{"formula": "the reaction cyclo[C(CH3)CH2CH2CH2CH2CH2]* → cyclo[C(CH3)CH2CH2CH2CH2CH]* + H* on Mo(110)", "xc": "r²SCAN+rVV10//rev-vdW-DF2", "remark": "the same calculation in rev-vdW-DF2 missed its lab check", "activation barrier relative to the adsorbed reactant [eV]": 0.20}
{"formula": "CCC* → C2* + C* on Ru(0001)", "xc": "RPBE//rev-vdW-DF2", "remark": "only an estimate, as no saddle converged", "activation barrier relative to the adsorbed reactant [eV]": 1.37}
{"formula": "HCOOH(a) → HCO(a) + OH(a) on the rhodium (111) surface", "xc": "rev-vdW-DF2", "remark": "this method missed its lab check", "activation barrier relative to the adsorbed reactant [eV]": 0.52, "transition-state energy referenced to the vapor-phase reactant [eV]": -0.22}